First-principles data

## a-SiO2 surface at a coverage of 4.1 OH/nm², band of the Si-O stretch of OH bonded to Si (the lower in wavenumber of 2 such; one mode per cell) at the reacting site after the step O-H* + O-MoOCl3* → (O)2MoOCl2* + HCl (earlier: MoOCl4 binds at O-H and loses Cl as HCl), 1.5 nm² surface cell
rev-vdW-DF2 results
remark: not checked against measurements; one small patch, and a learned potential made the glass; the product may have lower forms
IR band intensity per simulation cell (electric field along the surface normal): 2.1 km/mol